First-principles data

crystal & space group & functional & density-of-states mass of conduction electrons [m_0] & effective density of states at the conduction band edge at 300 K [cm⁻³] & CB1–CB2 separation within the CBM spin channel [eV] & valence-band hole effective mass [m_0] & hole density-of-states effective mass [m_0] & effective DOS N$_v$ (T = 300 K) [cm⁻³] \\
\hline
GdDyH2I4 & P-6m2 & r2SCAN+rVV10 & 26 & 3.3e+21 & 0.00 & 1.2 & 2.0 & 6.9e+19 \\